Simulation summary

| Crystal | Symmetry | System | Functional | Result |
|---|---|---|---|---|
| BeSiP2 | I-42d | As on Si's site | r²SCAN with HSE06 band edges | unpaired electron number in the q = +1 state 0.00; unpaired electron number in the q = 0 state 1 |
| C$_4$H$_5$N$_9$Zn | P2$_1$/c | $\mathrm{V_{H}}$, 4e (0.15, 0.63, 0.75) | HSE06 | charge-state transition level (0/+) referenced to the VBM 2.15 eV; charge-state transition level (0/+) under the CBM 3.47 eV; charge-state transition level (−/0) referenced to the VBM 4.16 eV; charge-state transition level (−/0) under the CBM 1.47 eV |
| Sc$_2$Te$_3$ (scandium(III) telluride) | P2$_1$/m | (10$\bar{2}$) surface plane, Te-terminated, with ScTe beneath, from the bulk band edges | r²SCAN+rVV10 | ionisation energy 5.25 eV |
| Cs6K3AlSb4 | P63/mmc | (0001) surface, ending in half a plane of Cs over Sb and, on the other side, ending in half a plane of Cs over K3AlSb3 | r²SCAN+rVV10 | mean specific surface energy 0.38 J/m^2; E − E$_{VBM}$ of occupied surface states 0.18 eV; depth of empty surface states below the conduction band minimum 0.63 eV; average of the principal surface stresses (mean of both faces, tension positive) 0.2 N/m |